First-principles data

Formula; Space group; System; Method; Remark; Calculated band gap [eV]; experimental value
LiBaBi; P4/nmm; -; HSE; -; 0.7; -
ordered Nb3Al0.5Ga0.5; Pm-3; -; HISS; -; 0.0; -
Sc3RhCo2Ge3(0 1 0); Amm2; 11.0 Å film; r²SCAN; -; 0.0; -
V3W3Ge2; R32; -; r²SCAN; -; 0.0; -
RhO2; Pa-3; -; LDA; -; 0.0; -
YFeRuAsP; C2; -; LDA; -; 0.0; -
Sc3Ru2NiSn3; -; (10-10) film, about 13 Å thick (on the ordered crystal's own axes); r²SCAN; -; 0.0; -
Sc4FeRh3(1 0 0); I4/mmm; 4.5 Å film; HSE; -; 0.0; -
LaTeCl; P4/nmm; -; r²SCAN; -; 1.0; -
BeTl2SiTe4; -; (100) film, about 8 Å thick (on the ordered crystal's own axes), with Se for the outermost Te; HSE; -; 1.3; -
HgSbAs; R3m; -; HSE; -; 0.0; -
Sr2UNiO6; Fm-3m; -; HSE; -; 3.2; -
RbHgF2Br(1 1 0); P21/m; 15.6 Å film; HISS; -; 4.5; -
TiPSe; -; (001) film, about 12 Å thick (on the ordered crystal's own axes), with S for the outermost Se; GGA-PBEsol; -; 0.0; -
PdGa3Sn; P21/m; -; GGA-PBEsol; -; 0.0; -
LaCoGe3(1 0 0); I4mm; 4.3 Å film; HSE03; -; 0.0; bulk LaCoGe3 (I4mm): band gap 0 eV (a metal, no gap)
ZrAg2Si2; Fmmm; -; r²SCAN; -; 0.0; -
Ni2Cu3Al3; P-62m; -; GGA-PBEsol; -; 0.0; -
LiNiH3; R-3m; -; LAK; -; 0.0; -
Cu2Zn3(1 0 0); Fdd2; 6.5 Å film; HSEsol; -; 0.0; -
GeS; P3m1; -; r2SCAN+rVV10; doubtful: it relaxed to a cell whose proportions differ from the given one's by over 8%; 0.7; GeS (phase not stated): band gap 1.65 eV (indirect, bulk)
ZrSnS3Se; Cm; -; HSE06+D3; -; 0.9; -
SrMg2O3(1 0 0); Immm; 5.0 Å film; GGA-PBEsol; -; 1.5; -
Fe5B2; Cmmm; (100) surface, 7.2 Å film; SOGGA; -; 0.0; -
In2Se5(1 0 0); I4/m; 7.3 Å film; HSE; -; 2.7; -
AuInSn; F-43m; (110) surface, 7.0 Å film; GGA-PBEsol; -; 0.0; -
GdOs2Si2(1 0 0); I4/mmm; 8.3 Å film; r²SCAN; -; 0.0; -
CdClI; P21/m; sheet, 3 layers; rVV10; -; 2.1; -
IrSF; P3m1; sheet, 2 layers; HISS; -; 2.8; -
Ti6C2O(0 0 1); P42/mnm; 18.3 Å film; GGA-PBEsol; -; 0.0; -
MnCu3Al4; P4/mmm; (110) surface, 6.2 Å film; HISS; -; 0.0; -
AgZn2; P63/mmc; -; HSE03; -; 0.0; -